{"compound": "cubic C3 Si1 Ta4", "space_group": "Pm-3m", "method": "DFT-PBE", "density of electronic states g(E) within roughly 0.4 eV on either side of the Fermi level [states/eV per atom]": 0.390, "VRH shear modulus G [GPa]": 157.1, "Young's modulus (Voigt–Reuss–Hill average) [GPa]": 391.6, "Γ-point frequency of the computational cell's topmost phonon branch [cm⁻¹]": 561.4, "Poisson's ratio (Hill)": 0.247, "longitudinal acoustic velocity (polycrystalline average) [km/s]": 6.012}
{"compound": "monoclinic S2 Se1 Zn3", "space_group": "Cm", "system": "neutral S vacancy (site 1 of 2), +1.2% biaxial strain in the (11-20) plane (cubic {110}), 24-atom supercell, referenced to the pure elements", "method": "PET-OMAD-S+D3(BJ) (machine-learned potential)", "defect formation energy [eV]": 4.12}
{"compound": "4H-GaSe", "system": "sheet, 1L", "method": "r2SCAN+D3(BJ)", "orientationally averaged effective hole mass (harmonic average) [m0]": 2.932}
{"compound": "L12 ScPt3", "space_group": "Pm-3m", "system": "Zr on the Sc site, site fraction 1/8", "method": "DFT-PBE", "remark": "doubtful", "density of electronic states g(E) within roughly 0.4 eV on either side of the Fermi level [states/eV per atom]": 0.582}
{"compound": "orthorhombic Ge1 O4 Si1(100) slab", "space_group": "Cmmm", "system": "film thickness 9.2 Å", "method": "TPSS", "remark": "doubtful: it includes the strain energy of another functional's geometry", "surface energy [J/m²]": 1.28}
{"compound": "O2 Sn1", "system": "(001) film, ca. 8 Å thick", "method": "DFT-PBEsol", "EA [eV]": 6.56}
{"compound": "PtAs", "space_group": "P63/mmc", "system": "Ge substituting for As, 12.5% Ge", "method": "r2SCAN+rVV10", "density of electronic states g(E) within roughly 0.4 eV on either side of the Fermi level [states/eV per atom]": 0.456}
{"compound": "orthorhombic As1 Ga4 N2 P1", "space_group": "Pmm2", "method": "DFT-PBE", "avg. distance from N to its 4 NNs [Å]": 2.076}
{"compound": "B1 PbS(001) slab", "system": "film thickness 11.8 Å", "method": "DFT-PBE", "EA [eV]": 3.16, "experiment": "PbS (Fm-3m): electron affinity 4.6 eV (300 K)"}
{"compound": "HfZr3O8", "space_group": "Amm2", "system": "neutral O vacancy (site 2 of 6), 24-atom cell", "method": "HSE06@PBE", "computed largest spacing between adjacent energy levels near the Fermi level [eV]": 3.661, "computed HOMO-LUMO gap [eV]": 2.013}
{"compound": "Ag", "system": "(0001) film, approx. thickness 7 Å, Au instead of the outermost Ag", "method": "RPBE", "density of electronic states g(E) within roughly 0.2 eV on either side of the Fermi level [states/eV per atom]": 0.309}
{"compound": "Ga2AlN3", "space_group": "P3m1", "system": "C substituting for N (site 1 of 6), 16.7% C", "method": "DFT-HSE06", "computed HOMO-LUMO gap [eV]": 0.000}
{"compound": "monoclinic Al7 As2 In1 P3 Sb3", "space_group": "Pm", "method": "DFT-r2SCAN", "effective mass of electrons [m0]": 0.30}
{"compound": "orthorhombic As", "system": "sheet, 2 ML", "method": "PBE+D3(BJ)", "remark": "doubtful", "density of electronic states g(E) within roughly 0.2 eV on either side of the Fermi level [states/eV per atom]": 0.043}
{"compound": "orthorhombic Hg2 Te3 Zn1(010) slab", "space_group": "Imm2", "system": "film thickness 20.0 Å", "method": "DFT-r2SCAN", "surface energy [J/m²]": 0.16}
{"compound": "B2 CoAl", "space_group": "Pm-3m", "system": "(110) surface, 10.1 Å film", "method": "EAM (force field)", "surface energy [J/m²]": 1.33}
{"compound": "cubic In2 Li1 Ru1", "space_group": "Fm-3m", "system": "Pb on the In site, site fraction 1/16", "method": "DFT-PBE", "unit cell dimension a [Å]": 6.540, "mean dopant-site bond length (CN = 8) [Å]": 2.838, "lattice volume change on a per-atom basis [%]": 0.708}
{"compound": "Cd4Hg2SSe5", "space_group": "Cm", "system": "neutral S interstitial, 36-atom cell", "method": "DFT-r2SCAN", "maximum host-atom displacement [Å]": 1.250}
{"compound": "trigonal Hf1 S1 Se1", "space_group": "P-3m1", "system": "sheet, 3 ML", "method": "DFT-PBEsol", "remark": "doubtful", "EA [eV]": 5.38}
{"compound": "monoclinic Mg5 O6 Zn1(100) slab", "space_group": "C2/m", "system": "film thickness 19.0 Å", "method": "DFT-PBEsol", "valence band maximum below the vacuum level [eV]": 4.97}
{"compound": "orthorhombic Mo2 S1 Se3", "space_group": "Pmn21", "system": "sheet, 1L", "method": "HSEsol", "remark": "doubtful", "EA [eV]": 4.10}
{"compound": "SbAs7", "space_group": "Pm", "system": "Si substituting for As (site 7 of 7), 1 in 28", "method": "PBE+D3(BJ)", "substitution energy [eV]": 0.21}
{"compound": "InGa3Te2S2", "space_group": "P3m1", "system": "Sb substituting for Te (site 2 of 2), 1 in 8", "method": "PBE+D3(BJ)", "unit cell dimension a [Å]": 3.888, "lattice constant c [Å]": 16.46, "mean dopant-site bond length (CN = 3) [Å]": 2.670, "lattice volume change on a per-atom basis [%]": -0.696}
{"compound": "monoclinic Mo1 Sn1 Te8 Zr2", "space_group": "P2/m", "method": "HSE03", "remark": "not the ground state", "computed VBM–CBM gap [eV]": 0.00}
{"compound": "B1 ZrC(001) slab", "system": "film thickness 18.7 Å", "method": "PET-MAD-S 1.6 (machine-learned potential)", "surface energy [J/m²]": 1.80, "experiment": "ZrC (Fm-3m): mean surface energy 0.9 J/m²"}
{"compound": "triclinic C1 Ge5 Si6", "space_group": "P1", "method": "DFT-PBEsol", "avg. distance from C to its 4 NNs [Å]": 1.999}
{"compound": "Bi3 Se4", "system": "P on the Se site (6-fold site) in a sheet, site fraction 1/16", "method": "DFT-PBE", "remark": "doubtful", "density of electronic states g(E) within roughly 0.4 eV on either side of the Fermi level [states/eV per atom]": 0.285}
{"compound": "monoclinic Ge1 Rb2 S3", "space_group": "C2/m", "system": "Br on the S site (site 1 of 3), 5.56% Br doping", "method": "DFT-PBEsol", "unit cell dimension a [Å]": 13.51, "lattice parameter b [Å]": 6.824, "lattice constant c [Å]": 9.772, "⟨d_NN⟩ at the dopant site [Å]": 2.818, "lattice volume change on a per-atom basis [%]": 1.476}
{"compound": "alpha-AlF3(10-10) slab", "space_group": "R-3c", "system": "film thickness 5.7 Å", "method": "DFT-PBEsol", "surface energy [J/m²]": 0.95}
{"compound": "monoclinic Se3 Te1 W2", "space_group": "C2/m", "method": "MACE-MPA-0+D3(BJ) (machine-learned potential)", "mean atomic volume [Å³ per atom]": 21.8}
{"compound": "rhombohedral Ga1 In1 O3(0001) slab", "space_group": "R-3", "system": "film thickness 14.1 Å", "method": "DFT-PBEsol", "valence band maximum below the vacuum level [eV]": 6.21}
{"compound": "monoclinic In3 P1 Sb2", "space_group": "Cm", "method": "DFT-PBEsol", "unit cell dimension a [Å]": 7.710, "lattice parameter b [Å]": 13.38, "lattice constant c [Å]": 4.458}